- diamond cubic Si (Fd3̄m, no. 227), substitutional nitrogen atom neighboring a substitutional tin atom, charge state -1, Cs symmetry, close to C3v: HSE06 at r2SCAN's lattice mean bond length d_N–Si from the defect N to its 3 nearest Si atoms (64-atom host supercell, 1×1×1 k-mesh) 1.838 Å